Relaxed structures from a DFT study of a regular Zr-O bond near the interface of monoclinic ZrO2(001) on amorphous SiO2

They can include metastable forms and reference structures, such as a clean host or a free molecule. Learned potentials proposed many of the starting structures, and made any amorphous part.

A reaction's end (H2O178Si39Zr50), relaxed in r2SCAN:
269
Lattice="11.5549 0 0 0.1303 11.6515 0 0 0 26.6745" pbc="T T T"
O 0.563 4.12 0.049
O 10.607 1.852 0.102
O 2.911 8.707 0.088
O 8.031 8.915 0.106
O 3.49 11.414 0.063
O 1.19 6.805 0.2
O 6.224 4.192 0.306
O 2.806 2.294 0.494
O 9.76 5.349 0.545
O 0.609 9.387 0.491
O 7.516 0.273 0.612
Zr 5.745 11.488 0.671
O 5.49 7.067 0.774
Zr 3.561 6.822 0.991
Zr 10.097 9.081 0.984
Zr 0.811 2.252 1.24
Zr 7.841 4.523 1.234
Zr 9.204 0.789 1.398
Zr 4.782 3.211 1.389
Zr 2.444 10.181 1.548
Zr 0.156 5.631 1.592
Zr 6.884 8.042 1.67
O 1.219 0.32 1.788
O 8.396 2.713 1.818
O 3.671 4.92 1.772
O 5.933 9.809 1.897
O 10.759 7.425 2.031
O 5.518 1.461 2.368
O 10.213 10.781 2.411
O 7.815 6.212 2.47
O 0.926 3.812 2.559
O 3.326 8.441 2.582
O 8.704 8.727 2.735
O 10.916 1.754 2.761
O 6.36 4.041 2.84
O 1.75 6.322 2.82
O 3.913 11.053 2.782
O 3.555 2.861 3.236
O 10.419 5.16 3.245
O 8.194 0.558 3.287
O 1.258 9.813 3.272
O 5.936 7.637 3.507
Zr 0.227 0.004 3.684
Zr 7.213 2.314 3.716
Zr 2.659 4.647 3.735
Zr 9.587 7.03 3.74
Zr 4.893 9.428 3.771
Zr 4.014 1.062 4.038
Zr 1.8 8.006 4.145
Zr 8.749 10.39 4.106
Zr 10.952 3.385 4.175
Zr 6.383 5.734 4.186
O 1.965 0.773 4.443
O 8.941 3.046 4.543
O 4.377 5.409 4.513
O 6.728 10.096 4.492
O 11.339 7.593 4.606
O 5.906 1.331 5.055
O 1.316 3.665 5.131
O 8.287 5.979 5.143
O 10.632 10.643 5.068
O 3.678 8.318 5.186
O 11.258 1.478 5.377
O 6.674 3.808 5.425
O 9.048 8.45 5.409
O 4.431 10.809 5.378
O 2.103 6.12 5.451
O 3.622 2.084 5.927
O 1.378 9.069 5.935
O 8.351 11.42 5.943
O 10.582 4.435 5.989
O 6.009 6.658 6.082
Zr 1.612 1.744 6.337
Zr 6.345 11.046 6.34
Zr 8.553 4.086 6.399
Zr 3.97 6.401 6.429
Zr 10.952 8.681 6.391
Zr 9.984 0.419 6.739
Zr 5.36 2.77 6.748
Zr 0.784 5.1 6.822
Zr 7.767 7.404 6.822
Zr 3.139 9.728 6.779
O 2.184 11.542 7.096
O 9.072 2.265 7.196
O 4.428 4.577 7.205
O 6.797 9.202 7.153
O 11.433 6.914 7.292
O 6.249 1.062 7.696
O 10.961 10.367 7.682
O 1.658 3.385 7.759
O 8.638 5.706 7.816
O 4.033 8.024 7.814
O 0.112 1.286 8.006
O 4.834 10.595 7.982
O 7.084 3.646 8.051
O 2.477 5.954 8.1
O 9.441 8.25 8.088
O 2.003 9.359 8.541
O 8.867 0.075 8.552
O 4.292 2.444 8.585
O 11.223 4.737 8.672
O 6.705 7.085 8.734
Zr 1.102 11.196 8.945
Zr 7.978 1.89 8.968
Zr 5.714 8.879 9.009
Zr 3.353 4.243 9.05
Zr 10.317 6.567 9.138
Zr 4.732 0.601 9.333
Zr 0.154 2.917 9.427
Zr 9.448 9.919 9.396
Zr 7.152 5.255 9.493
Zr 2.516 7.614 9.51
O 2.727 0.223 9.741
O 7.457 9.591 9.797
O 9.714 2.424 9.963
O 5.144 4.916 9.953
O 0.536 7.152 9.991
O 6.626 0.849 10.309
O 11.328 10.209 10.259
O 2.022 3.201 10.369
O 9.021 5.429 10.472
O 4.446 7.803 10.461
O 0.465 0.989 10.618
O 7.399 3.315 10.605
O 5.188 10.312 10.582
O 2.867 5.639 10.713
O 9.767 7.979 10.806
O 4.34 1.632 11.133
O 2.113 8.946 11.158
O 9.022 11.067 11.187
O 11.325 3.909 11.326
Zr 2.32 1.209 11.613
O 6.761 6.183 11.597
Zr 9.278 3.656 11.678
Zr 4.755 5.96 11.744
Zr 7.112 10.546 11.682
Zr 0.11 8.342 11.78
Zr 6.164 2.219 11.853
Zr 10.809 11.65 11.906
Zr 3.867 9.546 11.966
Zr 1.557 4.634 12.101
O 3.052 11.24 12.439
Zr 8.495 7.103 12.451
O 7.591 8.836 12.456
O 5.003 3.858 12.572
O 1.464 6.954 12.624
O 11.041 9.93 12.77
O 9.684 1.673 12.919
O 2.543 2.905 12.941
O 7.247 0.691 12.961
O 7.646 3.105 13.137
O 3.991 7.794 13.09
O 0.687 0.643 13.231
O 9.424 4.984 13.182
O 5.5 10.602 13.163
O 10.573 7.127 13.264
O 3.271 5.457 13.362
Si 4.007 3.087 13.625
O 4.765 1.58 13.696
Si 8.276 1.731 13.738
O 0.467 4.84 13.723
Si 2.702 6.952 13.659
Si 10.665 5.639 14.018
Si 5.04 0.034 14.318
H 6.131 6.1 14.313
O 1.568 9.888 14.33
H 5.468 5.771 14.405
O 8.196 7.033 14.465
Si 0.829 11.37 14.546
O 3.927 3.567 15.122
O 2.256 7.464 15.136
O 3.942 11.081 15.141
O 10.873 11.125 15.133
O 8.198 1.694 15.363
O 6.136 0.243 15.475
O 10.489 5.432 15.619
Si 1.584 8.865 15.608
O 9.029 9.238 15.672
O 1.533 0.378 15.79
Si 8.343 7.764 15.881
O 11.594 8.748 16.057
Si 10.431 9.896 16.107
Si 6.888 1.384 16.321
Si 2.922 11.174 16.373
O 5.984 2.729 16.539
O 6.879 7.904 16.532
Si 4.595 3.583 16.579
O 2.452 9.652 16.745
O 4.771 5.149 16.919
O 9.186 7.008 17.074
Si 10.382 5.925 17.152
O 3.482 2.941 17.549
O 3.438 0.281 17.632
O 0.225 6.602 17.608
O 10.329 10.483 17.593
O 4.653 7.738 17.728
O 7.22 0.765 17.777
Si 6.155 8.368 17.883
Si 4.249 6.191 18.049
O 6.37 9.961 17.971
O 10.128 4.771 18.306
O 2.671 6.07 18.279
Si 3.074 1.655 18.423
O 1.501 1.637 18.757
Si 7.073 11.165 18.798
Si 1.226 6.461 18.863
Si 10.129 10.728 19.164
O 6.718 7.76 19.293
O 5.039 5.725 19.377
O 8.524 10.796 19.448
O 10.771 0.436 19.569
O 3.997 1.73 19.73
O 1.318 7.85 19.665
Si 10.821 4.451 19.772
O 0.643 5.308 19.838
Si 0.383 1.492 19.927
O 11.184 2.907 20.034
O 10.832 9.525 20
O 5.988 11.483 19.954
Si 6.217 6.493 20.163
O 7.461 5.508 20.404
Si 0.73 9.048 20.55
O 1.822 10.258 20.508
Si 4.84 0.804 20.742
O 9.868 4.866 21.017
O 1.183 1.031 21.284
O 3.689 0.018 21.614
O 5.843 1.764 21.557
Si 8.397 5.029 21.632
O 5.559 6.885 21.602
Si 2.213 11.36 21.65
O 5.285 4.26 22.067
O 0.572 8.591 22.101
O 7.797 3.605 22.199
Si 6.284 3.036 22.427
Si 5.104 5.756 22.673
O 8.368 6.19 22.787
O 1.745 10.71 23.085
O 3.604 5.879 23.196
Si 0.777 9.429 23.47
O 6.09 2.503 23.953
O 6.068 5.88 23.97
O 10.9 9.907 24.026
Si 7.475 6.636 24.083
O 7.228 8.212 24.317
O 10.223 0.704 24.395
O 1.725 4.724 24.408
O 11.359 2.996 24.472
O 8.39 10.478 24.545
O 3.562 1.446 24.633
Si 3.241 5.201 24.632
O 1.369 8.479 24.639
O 10.799 5.516 24.816
Si 9.914 10.858 24.862
Si 4.835 2.448 24.952
O 4.164 3.91 24.997
Si 0.349 4.382 25.116
Si 11.205 1.616 25.257
Si 7.381 9.477 25.34
O 8.231 6.061 25.405
O 1.147 1.05 25.698
O 3.47 6.234 25.799
Si 9.79 6.248 25.842
O 6.042 10.263 25.758
Si 2.779 1.09 26.014
O 10.233 7.764 26.06
Si 1.41 8.288 26.24
O 5.27 1.848 26.411
O 10.066 10.855 26.481

A reaction's end (H2O178Si39Zr50), relaxed in r2SCAN:
269
Lattice="11.5549 0 0 0.1303 11.6515 0 0 0 26.6745" pbc="T T T"
O 0.564 4.138 0.044
O 10.595 1.881 0.108
O 2.901 8.722 0.089
O 8.021 8.922 0.095
O 3.472 11.426 0.054
O 1.188 6.816 0.2
O 6.216 4.199 0.297
O 2.793 2.305 0.487
O 9.75 5.361 0.531
O 0.595 9.4 0.494
O 7.502 0.288 0.614
Zr 5.735 11.498 0.658
O 5.48 7.075 0.762
Zr 3.55 6.831 0.974
Zr 10.083 9.094 0.983
Zr 0.801 2.262 1.24
Zr 7.832 4.533 1.226
Zr 9.193 0.802 1.403
Zr 4.77 3.221 1.381
Zr 2.431 10.195 1.547
Zr 0.142 5.64 1.585
Zr 6.869 8.055 1.658
O 1.204 0.332 1.786
O 8.385 2.725 1.819
O 3.654 4.929 1.757
O 5.915 9.82 1.885
O 10.743 7.435 2.022
O 5.503 1.473 2.364
O 10.2 10.791 2.417
O 7.801 6.223 2.458
O 0.907 3.823 2.555
O 3.31 8.45 2.575
O 8.688 8.74 2.725
O 10.902 1.763 2.764
O 6.345 4.051 2.831
O 1.731 6.331 2.812
O 3.897 11.065 2.778
O 3.537 2.872 3.226
O 10.4 5.169 3.237
O 8.181 0.569 3.289
O 1.246 9.826 3.272
O 5.924 7.651 3.495
Zr 0.21 0.014 3.688
Zr 7.195 2.324 3.711
Zr 2.641 4.658 3.724
Zr 9.57 7.041 3.73
Zr 4.878 9.439 3.763
Zr 3.995 1.075 4.032
Zr 1.784 8.015 4.135
Zr 8.735 10.4 4.107
Zr 10.932 3.395 4.172
Zr 6.367 5.745 4.17
O 1.947 0.788 4.438
O 8.923 3.049 4.544
O 4.359 5.422 4.493
O 6.711 10.114 4.484
O 11.319 7.608 4.595
O 5.89 1.34 5.053
O 1.297 3.676 5.125
O 8.269 5.989 5.13
O 10.617 10.654 5.073
O 3.658 8.332 5.171
O 11.24 1.488 5.386
O 6.655 3.817 5.419
O 2.085 6.128 5.434
O 9.029 8.464 5.394
O 4.411 10.822 5.371
O 3.605 2.091 5.919
O 1.359 9.074 5.932
O 10.561 4.443 5.983
O 8.336 11.428 5.953
O 5.987 6.671 6.055
Zr 1.595 1.757 6.337
Zr 6.324 11.061 6.335
Zr 8.533 4.09 6.396
Zr 3.953 6.408 6.407
Zr 10.93 8.695 6.383
Zr 5.345 2.774 6.744
Zr 9.962 0.434 6.75
Zr 0.767 5.105 6.808
Zr 7.744 7.412 6.802
Zr 3.117 9.746 6.764
O 6.779 9.217 7.139
O 2.147 11.555 7.09
O 9.057 2.28 7.21
O 4.399 4.577 7.181
O 11.414 6.918 7.27
O 6.233 1.07 7.698
O 10.942 10.38 7.686
O 1.638 3.394 7.753
O 8.616 5.716 7.798
O 4.005 8.037 7.783
O 0.085 1.312 8.029
O 4.813 10.604 7.974
O 7.062 3.649 8.052
O 2.458 5.959 8.073
O 9.422 8.259 8.072
O 1.988 9.383 8.536
O 8.871 0.103 8.586
O 4.26 2.441 8.57
O 11.207 4.736 8.666
O 6.662 7.085 8.674
Zr 1.074 11.214 8.949
Zr 7.965 1.918 8.991
Zr 3.315 4.235 9.018
Zr 5.699 8.885 8.986
Zr 10.29 6.568 9.111
Zr 4.725 0.608 9.332
Zr 9.435 9.92 9.4
Zr 0.099 2.929 9.452
Zr 7.125 5.274 9.481
Zr 2.492 7.625 9.458
O 2.704 0.246 9.727
O 7.445 9.563 9.793
O 5.103 4.902 9.903
O 9.672 2.51 9.999
O 0.523 7.13 9.957
O 6.63 0.856 10.304
O 11.33 10.181 10.263
O 1.973 3.204 10.373
O 9.018 5.454 10.435
O 4.396 7.818 10.412
O 0.422 0.978 10.645
O 7.365 3.351 10.643
O 5.178 10.309 10.571
O 2.828 5.647 10.686
O 9.757 7.968 10.792
O 4.336 1.63 11.126
O 2.082 8.894 11.154
O 9.023 10.994 11.214
O 11.291 3.996 11.403
O 6.666 6.328 11.42
Zr 2.304 1.205 11.605
Zr 4.718 5.977 11.659
Zr 0.122 8.249 11.748
Zr 7.096 10.489 11.699
Zr 9.245 3.73 11.753
Zr 6.169 2.193 11.863
Zr 3.849 9.532 11.941
Zr 10.819 11.545 11.945
Zr 1.577 4.622 12.09
Zr 8.459 7.045 12.364
O 3.023 11.22 12.396
O 7.519 8.797 12.499
O 5.056 3.867 12.571
H 8.238 5.134 12.582
O 1.45 6.945 12.711
O 11.035 9.777 12.785
O 9.681 1.509 12.916
O 2.586 2.899 12.906
O 7.219 0.618 12.969
O 10.501 6.609 13.069
O 4.008 7.795 13.07
O 0.694 0.589 13.25
O 7.676 3.01 13.182
O 5.449 10.581 13.164
O 3.34 5.461 13.325
Si 4.039 3.101 13.608
O 4.792 1.584 13.681
Si 8.295 1.607 13.738
Si 2.749 6.936 13.677
O 9.808 4.183 13.898
O 0.739 4.737 13.868
Si 10.896 5.428 14.169
Si 5.028 0.033 14.309
H 8.939 4.357 14.287
O 1.608 9.875 14.35
O 8.257 6.863 14.436
Si 0.839 11.338 14.576
O 3.936 3.544 15.114
O 10.869 11.049 15.105
O 3.895 11.151 15.126
O 2.343 7.45 15.165
O 8.215 1.598 15.368
O 6.114 0.206 15.484
Si 1.642 8.843 15.619
O 9.081 9.104 15.61
O 10.835 5.613 15.761
Si 8.354 7.649 15.829
O 1.485 0.348 15.854
O 11.644 8.688 16.035
Si 10.45 9.807 16.073
Si 6.893 1.335 16.322
Si 2.917 11.179 16.393
O 6.017 2.709 16.517
O 6.887 7.867 16.464
Si 4.625 3.569 16.561
O 2.49 9.642 16.761
O 4.786 5.142 16.884
O 9.136 6.903 17.076
Si 10.455 5.999 17.276
O 3.453 0.273 17.647
O 3.532 2.933 17.557
O 10.317 10.405 17.554
O 4.68 7.715 17.713
O 7.224 0.727 17.782
Si 6.198 8.317 17.843
O 0.158 6.803 17.891
Si 4.255 6.171 18.024
O 6.438 9.905 17.972
O 10.221 4.766 18.343
O 2.667 6.069 18.255
Si 3.122 1.654 18.438
O 1.552 1.665 18.782
Si 7.12 11.118 18.805
Si 1.287 6.468 18.99
Si 10.187 10.678 19.129
O 6.769 7.677 19.236
O 5.044 5.683 19.349
O 8.584 10.77 19.445
O 10.848 0.383 19.518
O 4.065 1.71 19.73
Si 10.882 4.425 19.818
Si 0.421 1.468 19.929
O 0.728 5.248 19.902
O 1.496 7.798 19.862
O 10.928 9.471 19.933
O 6.032 11.432 19.965
O 11.189 2.865 20.061
Si 6.241 6.435 20.126
O 7.481 5.446 20.388
O 1.878 10.261 20.543
Si 0.798 9.043 20.59
Si 4.899 0.78 20.747
O 9.905 4.858 21.039
O 1.213 1.023 21.296
O 5.915 1.741 21.547
O 3.737 0.027 21.635
Si 8.421 5.016 21.633
O 5.582 6.85 21.56
Si 2.26 11.369 21.678
O 5.306 4.234 22.056
O 0.544 8.648 22.141
O 7.826 3.602 22.229
Si 6.313 3.02 22.429
Si 5.119 5.737 22.645
O 8.373 6.205 22.76
O 1.784 10.734 23.117
O 3.618 5.867 23.168
Si 0.788 9.475 23.502
O 6.077 5.883 23.944
O 6.085 2.489 23.951
Si 7.479 6.648 24.057
O 10.923 9.968 24.068
O 7.223 8.224 24.297
O 10.183 0.747 24.41
O 1.73 4.736 24.397
O 11.353 3.021 24.469
O 8.389 10.486 24.542
O 3.545 1.46 24.626
Si 3.248 5.212 24.614
O 1.367 8.495 24.648
O 10.809 5.543 24.809
Si 4.826 2.454 24.945
Si 9.9 10.895 24.879
O 4.168 3.921 24.988
Si 0.354 4.404 25.111
Si 11.187 1.647 25.261
Si 7.374 9.484 25.328
O 8.235 6.077 25.38
O 1.127 1.067 25.694
O 6.036 10.273 25.745
O 3.47 6.254 25.776
Si 9.788 6.266 25.831
Si 2.761 1.102 26.007
O 10.229 7.782 26.056
Si 1.399 8.301 26.247
O 5.257 1.856 26.406
O 10.046 10.885 26.498

A reaction's end (H2O178Si39Zr50), relaxed in HSE06:
269
Lattice="11.5549 0 0 0.1303 11.6515 0 0 0 26.6745" pbc="T T T"
O 10.611 1.85 0.149
O 0.551 4.127 0.093
O 2.898 8.716 0.128
O 8.024 8.909 0.124
O 3.495 11.429 0.107
O 1.188 6.817 0.237
O 6.241 4.191 0.357
O 2.81 2.308 0.543
O 0.601 9.392 0.532
O 9.737 5.358 0.56
O 7.52 0.283 0.653
Zr 5.764 11.496 0.68
O 5.468 7.096 0.822
Zr 3.548 6.833 1.02
Zr 10.091 9.085 1.005
Zr 0.812 2.259 1.275
Zr 7.841 4.522 1.286
Zr 9.201 0.8 1.439
Zr 4.788 3.223 1.428
Zr 0.144 5.644 1.621
Zr 2.441 10.193 1.584
Zr 6.872 8.058 1.695
O 1.22 0.33 1.82
O 3.681 4.934 1.808
O 8.394 2.714 1.855
O 5.922 9.822 1.913
O 10.741 7.425 2.05
O 5.51 1.478 2.394
O 10.203 10.795 2.435
O 7.801 6.225 2.493
O 0.918 3.825 2.585
O 3.314 8.456 2.611
O 8.703 8.737 2.748
O 10.928 1.764 2.786
O 1.745 6.329 2.835
O 3.902 11.056 2.821
O 6.371 4.047 2.875
O 8.2 0.571 3.317
O 3.563 2.878 3.266
O 10.419 5.173 3.264
O 1.262 9.829 3.298
O 5.939 7.656 3.528
Zr 0.229 0.013 3.701
Zr 7.214 2.321 3.74
Zr 2.66 4.66 3.744
Zr 9.583 7.04 3.751
Zr 4.89 9.439 3.786
Zr 4.009 1.073 4.056
Zr 8.746 10.4 4.124
Zr 10.952 3.396 4.195
Zr 6.377 5.751 4.205
Zr 1.796 8.016 4.163
O 1.962 0.794 4.455
O 4.375 5.427 4.524
O 6.727 10.115 4.5
O 8.941 3.064 4.554
O 11.333 7.615 4.608
O 5.899 1.343 5.067
O 1.311 3.678 5.144
O 10.624 10.66 5.076
O 8.277 5.992 5.153
O 3.668 8.332 5.197
O 11.262 1.483 5.386
O 6.68 3.808 5.437
O 9.053 8.452 5.414
O 4.44 10.81 5.389
O 2.107 6.124 5.452
O 3.623 2.079 5.94
O 1.377 9.061 5.948
O 10.582 4.434 5.997
O 8.352 11.413 5.956
O 6.008 6.661 6.088
Zr 1.614 1.75 6.336
Zr 6.347 11.05 6.34
Zr 8.554 4.091 6.398
Zr 3.969 6.408 6.426
Zr 10.952 8.685 6.391
Zr 9.983 0.426 6.742
Zr 5.358 2.777 6.752
Zr 0.784 5.106 6.824
Zr 7.765 7.41 6.826
Zr 3.138 9.737 6.782
O 6.792 9.202 7.147
O 2.173 11.542 7.085
O 9.06 2.265 7.186
O 4.42 4.58 7.196
O 11.422 6.912 7.28
O 6.243 1.07 7.692
O 10.957 10.374 7.675
O 1.655 3.394 7.757
O 8.632 5.715 7.81
O 4.028 8.033 7.807
O 0.12 1.292 8
O 7.095 3.652 8.043
O 4.843 10.599 7.976
O 2.484 5.959 8.085
O 9.449 8.255 8.083
O 2.018 9.378 8.539
O 8.882 0.088 8.552
O 4.306 2.457 8.581
O 11.235 4.746 8.663
O 6.713 7.094 8.725
Zr 1.105 11.207 8.927
Zr 7.981 1.897 8.952
Zr 3.355 4.249 9.03
Zr 5.721 8.883 8.991
Zr 10.321 6.569 9.121
Zr 4.736 0.61 9.319
Zr 0.158 2.925 9.419
Zr 9.45 9.93 9.384
Zr 7.157 5.261 9.479
Zr 2.516 7.623 9.491
O 2.73 0.249 9.71
O 7.461 9.606 9.775
O 9.716 2.445 9.934
O 5.148 4.932 9.927
O 0.537 7.169 9.96
O 11.328 10.225 10.234
O 6.628 0.86 10.29
O 2.022 3.211 10.353
O 9.019 5.424 10.446
O 4.444 7.811 10.434
O 0.477 0.991 10.606
O 7.405 3.317 10.581
O 5.197 10.307 10.561
O 2.872 5.638 10.683
O 9.78 7.966 10.79
O 4.349 1.628 11.11
O 2.12 8.925 11.139
O 9.034 11.048 11.178
O 11.329 3.907 11.299
Zr 2.335 1.208 11.582
Zr 9.284 3.659 11.644
O 6.76 6.191 11.573
Zr 4.758 5.965 11.7
Zr 7.121 10.542 11.656
Zr 6.171 2.222 11.827
Zr 0.113 8.327 11.754
Zr 3.871 9.542 11.931
Zr 10.827 11.633 11.884
Zr 1.565 4.628 12.073
Zr 8.491 7.108 12.442
O 7.596 8.836 12.424
O 3.045 11.229 12.381
O 5.017 3.862 12.537
O 1.459 6.937 12.594
O 11.073 9.919 12.736
O 7.241 0.691 12.927
O 9.685 1.65 12.883
O 2.558 2.904 12.909
O 3.99 7.786 13.041
O 7.665 3.093 13.09
O 9.422 4.984 13.148
O 5.496 10.603 13.131
O 0.681 0.622 13.217
O 10.568 7.119 13.237
O 3.278 5.45 13.314
Si 4.02 3.098 13.591
Si 2.707 6.944 13.615
O 4.785 1.593 13.655
Si 8.282 1.719 13.7
O 0.466 4.831 13.677
Si 10.667 5.628 13.984
Si 5.047 0.046 14.278
H 6.119 6.12 14.337
O 1.579 9.878 14.308
H 5.461 5.776 14.42
O 8.185 7.035 14.443
Si 0.819 11.344 14.527
O 3.953 3.57 15.09
O 2.277 7.455 15.093
O 3.933 11.136 15.1
O 10.871 11.082 15.124
O 8.193 1.692 15.325
O 6.14 0.243 15.437
O 10.509 5.413 15.585
Si 1.617 8.855 15.58
O 9.064 9.185 15.689
O 1.51 0.351 15.78
Si 8.343 7.731 15.876
O 11.639 8.731 16.058
Si 10.458 9.857 16.112
Si 6.891 1.377 16.29
Si 2.921 11.174 16.339
O 5.986 2.718 16.524
O 6.888 7.904 16.536
Si 4.595 3.569 16.558
O 2.503 9.637 16.698
O 4.75 5.129 16.924
Si 10.377 5.874 17.127
O 9.16 6.929 17.051
O 3.477 2.912 17.509
O 3.416 0.267 17.614
O 0.198 6.575 17.608
O 10.357 10.436 17.6
O 7.22 0.743 17.738
O 4.654 7.717 17.714
Si 6.15 8.352 17.883
Si 4.228 6.18 18.045
O 6.36 9.944 17.987
O 10.133 4.71 18.272
O 2.648 6.081 18.276
Si 3.067 1.642 18.401
O 1.499 1.641 18.75
Si 7.076 11.161 18.78
Si 1.197 6.441 18.863
Si 10.134 10.712 19.161
O 6.697 7.738 19.293
O 5.004 5.717 19.379
O 8.528 10.795 19.422
O 10.776 0.422 19.544
O 3.995 1.717 19.703
O 1.265 7.816 19.688
Si 10.804 4.416 19.752
O 0.622 5.275 19.825
Si 0.384 1.474 19.916
O 6.009 11.507 19.943
O 11.176 2.881 20.041
O 10.818 9.525 20.032
Si 6.183 6.479 20.163
O 7.418 5.486 20.401
O 1.82 10.214 20.518
Si 0.709 9.024 20.575
Si 4.836 0.803 20.726
O 9.831 4.84 20.976
O 1.183 0.995 21.265
O 3.688 0 21.584
O 5.809 1.773 21.562
Si 8.371 5.017 21.616
O 5.525 6.878 21.598
Si 2.215 11.331 21.639
O 5.267 4.261 22.101
O 0.558 8.582 22.131
O 7.773 3.602 22.203
Si 6.263 3.032 22.44
Si 5.094 5.763 22.691
O 8.361 6.193 22.755
O 1.757 10.697 23.082
O 3.602 5.886 23.238
Si 0.78 9.431 23.49
O 6.075 2.489 23.963
O 6.077 5.911 23.965
O 10.912 9.93 24.046
Si 7.49 6.655 24.061
O 7.244 8.229 24.315
O 10.234 0.713 24.441
O 11.35 3.007 24.521
O 1.74 4.702 24.458
O 8.402 10.483 24.567
O 3.556 1.461 24.679
Si 3.249 5.201 24.671
O 1.364 8.5 24.676
O 10.827 5.535 24.853
Si 9.922 10.865 24.891
Si 4.837 2.453 24.981
O 4.186 3.921 25.029
Si 0.356 4.388 25.159
Si 11.207 1.628 25.305
O 8.256 6.078 25.37
Si 7.391 9.48 25.355
O 1.153 1.083 25.754
O 3.465 6.229 25.843
O 6.061 10.278 25.777
Si 9.792 6.258 25.86
Si 2.788 1.108 26.067
O 10.234 7.77 26.099
Si 1.4 8.299 26.277
O 5.268 1.858 26.443
O 10.059 10.849 26.51
